Calculated properties

Task: estimate the MS-PBEl result for PtAl (C2/m).
Answer: DOS within ~0.2 eV of EF 0.184 states/eV per atom, mean Fermi speed 7.863 10⁵ m/s and energy per atom referenced to the P213 structure 70.74 meV/atom

Task: estimate the MS2 result for HfSeTe (P3m1) (at 1.5 GPa).
Answer: DOS within ~0.2 eV of EF 0.175 states/eV per atom and mean Fermi speed 3.546 10⁵ m/s

Q: What does PBEsol give for Hf2Cu3Ga (R-3m)?
A: The DOS within ~0.2 eV of EF is 0.983 states/eV per atom, the near-EF spin polarization is 38.92 %, the Voigt–Reuss–Hill shear modulus is 68.06 GPa, the Young's modulus (Voigt–Reuss–Hill average) is 176.8 GPa, the C11 is 241.2 GPa and the C12 is 97.98 GPa.

Task: estimate the HSE06 result for trigonal barium disilicide (external pressure of 1 GPa).
Answer: DOS within ~0.2 eV of EF 0.190 states/eV per atom and mean Fermi speed 6.823 10⁵ m/s

Task: estimate the LAK result for InGaAsBi (P-4m2).
Answer: DOS within ~0.2 eV of EF 0.029 states/eV per atom

Task: estimate the HSE06 result for Ag5Y (P4/mmm) (in the Mg5Y lattice).
Answer: DOS within ~0.2 eV of EF 0.385 states/eV per atom

Task: estimate the r²SCAN result for BaScSi (P4/nmm).
Answer: DOS within ~0.2 eV of EF 0.938 states/eV per atom, intraband plasma frequency ωp (isotropic average) 2.615 eV, intraband plasma energy for polarisation parallel to the basal plane 2.620 eV, Drude ħω_p (c-axis component) 2.605 eV, product of resistivity and electron mean free path, averaged over directions 19.53 10⁻¹⁶ Ω m² and resistivity–mean free path product in the basal plane 18.61 10⁻¹⁶ Ω m²

Task: estimate the rev-vdW-DF2 result for AgAuCuZn (Pmmm) (in the RhAuCuZn lattice).
Answer: DOS within ~0.2 eV of EF 0.282 states/eV per atom and mean Fermi speed 9.847 10⁵ m/s

Q: What does r²SCAN give for NbCr2C2 (R-3m) (uniaxial strain ε = +0.75% along [1-100])?
A: The DOS within ~0.2 eV of EF is 0.909 states/eV per atom, the strain energy per atom is 0.706 meV/atom and the uniaxial tensile stress (negative in compression) is 2.788 GPa.

Task: estimate the LDA result for TiRhAs (P-62m).
Answer: DOS within ~0.2 eV of EF 0.629 states/eV per atom

Q: What does rev-vdW-DF2 give for HfTaB2 (Amm2)?
A: The DOS within ~0.2 eV of EF is 0.311 states/eV per atom and the mean Fermi speed is 5.701 10⁵ m/s.

Q: What does r²SCAN give for PdB (Cmcm)?
A: The DOS within ~0.2 eV of EF is 0.357 states/eV per atom and the mean Fermi speed is 5.634 10⁵ m/s.

Task: estimate the SOGGA11 result for TiCr5Ga2 (P-4m2).
Answer: DOS within ~0.2 eV of EF 0.884 states/eV per atom

Q: What does PBEsol give for TiIr (Cmmm) (under biaxial strain of +1.5% in the (001) plane)?
A: The DOS within ~0.2 eV of EF is 0.788 states/eV per atom, the mean Fermi speed is 3.612 10⁵ m/s, the strain energy per atom is 9.127 meV/atom and the average of the two in-plane principal stresses (tension taken as positive) is 6.597 GPa.

Q: What does vdW-DF-C09 give for Hg5SSe4 (I4/mmm)?
A: The DOS within ~0.2 eV of EF is 0.445 states/eV per atom.

Task: estimate the LDA+SOC result for PtPb2 (Fm-3m).
Answer: DOS within ~0.2 eV of EF 0.470 states/eV per atom, mean Fermi speed 7.536 10⁵ m/s, Voigt–Reuss–Hill shear modulus 19.25 GPa, Young's modulus (Voigt–Reuss–Hill average) 54.00 GPa, C11 134.7 GPa and C12 71.16 GPa

Q: What does HSEsol give for ZrV3N4 (I4/mmm)?
A: The DOS within ~0.2 eV of EF is 0.605 states/eV per atom.

Task: estimate the r²SCAN result for Ag2CoSn (P63/mmc).
Answer: DOS within ~0.2 eV of EF 0.509 states/eV per atom and near-EF spin polarization -32.89 %

Task: estimate the PBEsol result for W2IrPt (Cmmm).
Answer: DOS within ~0.2 eV of EF 0.591 states/eV per atom, mean Fermi speed 4.775 10⁵ m/s, Voigt–Reuss–Hill shear modulus 193.4 GPa, Young's modulus (Voigt–Reuss–Hill average) 489.0 GPa, intraband plasma frequency ωp (isotropic average) 6.128 eV and product of resistivity and electron mean free path, averaged over directions 9.125 10⁻¹⁶ Ω m²

Q: What does HSE06 give for SrIrCuZn (R3m) (-0.5% uniaxial strain along [1-100])?
A: The DOS within ~0.2 eV of EF is 0.346 states/eV per atom, the mean Fermi speed is 6.105 10⁵ m/s, the strain energy per atom is 0.231 meV/atom and the uniaxial tensile stress (negative in compression) is -0.611 GPa.

Task: estimate the r²SCAN result for Ga2SbN2As (P3m1).
Answer: DOS within ~0.2 eV of EF 0.136 states/eV per atom, intraband plasma frequency ωp (isotropic average) 3.015 eV, intraband plasma energy for polarisation parallel to the basal plane 3.674 eV, Drude ħω_p (c-axis component) 0.520 eV, product of resistivity and electron mean free path, averaged over directions 36.94 10⁻¹⁶ Ω m² and resistivity–mean free path product in the basal plane 24.94 10⁻¹⁶ Ω m²

Q: What does r2SCAN+SOC give for W4Pt (R-3m) (in the V4Pt lattice)?
A: The DOS within ~0.2 eV of EF is 0.714 states/eV per atom.

Task: estimate the optB88-vdW result for La4Pd2Zn2BC (I4/mmm).
Answer: DOS within ~0.2 eV of EF 0.684 states/eV per atom

Task: estimate the LDA result for TaPd2P2 (P-3m1) (in the ZrPd2P2 lattice).
Answer: DOS within ~0.2 eV of EF 0.543 states/eV per atom